Sr2SiO4 (Fd-3m, no. 227) by r2SCAN → volume 14.0 Å³/atom
CsAuF3 (I4/mcm) by r2SCAN+rVV10 → magnetic moment 0.00 μB/atom